We ran r2SCAN+rVV10 shifted to the HSE06 gap on Ca$_{2}$RaAs$_{2}$ in P-3m1 and found that its n(E ⊥ c) at 589 nm is 2.99 and its refractive index n$_{c}$ at 589 nm is 2.95.

We ran r2SCAN+rVV10 shifted to the HSE06 gap on Tl$_{2}$IF$_{5}$ in P-1 and found that its RI at 589 nm (vibration direction 52° from a) is 1.87, its refractive index at 589 nm for light polarized at 21° to b is 2.06 and its RI at 589 nm (vibration direction 38° from a) is 2.11.

We ran r2SCAN+rVV10 shifted to the HSE06 gap on ErHo$_{2}$Rb$_{3}$Te$_{6}$ in C2/m and found that its refractive index along c* at a wavelength of 589 nm is 2.56, its refractive index for 589 nm light polarised parallel to the a-axis is 2.82 and its real part of the refractive index for E ∥ b at 589 nm is 2.82.

When NbVIr₂Ge₂ in Pm, no. 6 is calculated with r2SCAN shifted to the HSE06 gap, the n(589 nm) at 31° from c is 6.26, the RI at 589 nm (vibration direction 12° from a) is 6.36 and the real part of the refractive index for E ∥ b at 589 nm is 6.48.